Computed values

We ran r2SCAN+D4 on orthorhombic SiAs2 and found that its vacuum level difference across the freestanding monolayer is 0.00 eV.
When the (11-21) surface of Cu4 Ge2 Zr3 in P-62m is calculated with DFT (r2SCAN) (remark: on the Cu side of (11−21), N next to Zr, H to Cu and Zr), the r²SCAN barrier height ΔE‡ for dissociating adsorbed NH3 is 0.76 eV, the r²SCAN transition state energy for dissociative chemisorption of NH3 is -0.615 eV and the r2SCAN dissociative adsorption energy of NH3 (adjacent fragments) is -2.84 eV.
We ran DFT (r2SCAN) on K2NiF4-type Ba2RuO4 in I4/mmm and found that its bulk modulus K is 120 GPa.
When Cu2ZnSiTe2S2 in Fmm2 is calculated with hybrid DFT (HSE06), the calculated minimum direct band gap is 0.97 eV and the calculated Eg^SOC is 0.95 eV.